First-principles data

Formula, Symmetry, Functional, Result
demicheleite-(Br) (BiSBr), "Pnma, no. 62", r2SCAN+rVV10, C44 20.4 GPa; C55 14.2 GPa; C66 8.9 GPa
Hf2TiTaN, "P4/mmm, no. 123", r²SCAN, C11 296 GPa; C12 108 GPa; C13 133 GPa; C33 267 GPa; C44 121 GPa; C66 111 GPa
Y4Te3S4, "C2/m, no. 12", r2SCAN+rVV10, C11 103 GPa; C12 37.7 GPa; C13 37.4 GPa; C22 90.0 GPa; C23 36.1 GPa; C33 95.9 GPa
Sr3Zn2Sn4, "C2/m, no. 12", r²SCAN, C11 61.6 GPa; C12 28.3 GPa; C13 21.4 GPa; C22 100 GPa; C23 23.3 GPa; C33 83.7 GPa
Y2CoSb, P21/m, r²SCAN, C46 6.8 GPa
C26H40O2, "P-1, no. 2", r2SCAN+rVV10, C24 -2.4 GPa; C25 -0.9 GPa; C26 0.6 GPa; C34 1.8 GPa; C35 -4.7 GPa; C36 5.1 GPa
Mg3AuZn2, "Cmmm, no. 65", r²SCAN, C11 125 GPa; C12 13.0 GPa; C13 66.3 GPa; C22 120 GPa; C23 63.0 GPa; C33 77.7 GPa
AuGaAl, "F-43m, no. 216", r²SCAN, C11 136 GPa; C12 97.7 GPa; C44 42.8 GPa
Co3Pd5, "P4/mmm, no. 123", r²SCAN, C11 325 GPa; C12 76.6 GPa; C13 144 GPa; C33 247 GPa; C44 92.1 GPa; C66 21.9 GPa
Y4RhZn3, "P4/mmm, no. 123", r²SCAN, C11 118 GPa; C12 57.2 GPa; C13 54.9 GPa; C33 104 GPa; C44 40.5 GPa; C66 47.3 GPa
C10H9CdNO8, P-1, r2SCAN+rVV10, C24 -7.0 GPa; C25 1.5 GPa; C26 -6.7 GPa; C34 -4.3 GPa; C35 -10.7 GPa; C36 2.4 GPa
Rb7EuFe6O2(PO4)8, P-1, r2SCAN+U, C11 86.7 GPa; C12 44.2 GPa; C13 27.5 GPa; C22 72.2 GPa; C23 35.5 GPa; C33 92.3 GPa
Cu2GeSe3, "Cc, no. 9", r²SCAN, C11 118 GPa; C12 46.3 GPa; C13 39.9 GPa; C22 118 GPa; C23 41.3 GPa; C33 117 GPa
CaFe3O(PO4)3, "P21/m, no. 11", r2SCAN+U, C44 34.4 GPa; C55 42.2 GPa; C66 56.7 GPa; C15 -8.0 GPa; C25 -4.3 GPa; C35 3.9 GPa
YGe, "I41/amd, no. 141", r²SCAN, C11 119 GPa; C12 103 GPa; C13 31.7 GPa; C33 178 GPa; C44 23.1 GPa; C66 92.1 GPa
V4CrGa, C2/m, r²SCAN, C11 191 GPa; C12 82.6 GPa; C13 72.9 GPa; C22 249 GPa; C23 56.2 GPa; C33 249 GPa
TaCrB, "Pnma, no. 62", r²SCAN, C11 539 GPa; C12 225 GPa; C13 126 GPa; C22 474 GPa; C23 173 GPa; C33 564 GPa
V3SiC, "Pnma, no. 62", r²SCAN, C44 164 GPa; C55 124 GPa; C66 186 GPa
Sc3Ir2PdSn3, "P-62m, no. 189", r²SCAN, C11 243 GPa; C12 112 GPa; C13 97.9 GPa; C33 151 GPa; C44 83.0 GPa
MgAl2TeSe3, "P1, no. 1", r2SCAN+rVV10, C11 54.8 GPa; C12 25.1 GPa; C13 33.2 GPa; C22 54.6 GPa; C23 32.6 GPa; C33 53.0 GPa
Tl2BeBr4, P21/m, r2SCAN+rVV10, C46 -1.0 GPa
Sc4Hf2Zr, "Immm, no. 71", r²SCAN, C11 170 GPa; C12 29.9 GPa; C13 27.1 GPa; C22 138 GPa; C23 44.8 GPa; C33 142 GPa
La3NiRh2In2Sn, Amm2, r²SCAN, C11 137 GPa; C12 73.1 GPa; C13 74.4 GPa; C22 122 GPa; C23 66.3 GPa; C33 120 GPa
Sc3SiSe2, "C2/c, no. 15", r²SCAN, C44 70.1 GPa; C55 67.9 GPa; C66 56.9 GPa; C15 -12.1 GPa; C25 17.5 GPa; C35 2.7 GPa